| compound | symmetry | theory | result |
|---|---|---|---|
| BeCdHgSe3 | Cm | r²SCAN | volume 24.5 Å³/atom |
| BeCd2S2Se | Imm2, orthorhombic | r²SCAN+D3(BJ) | electron effective mass 0.19 m_e |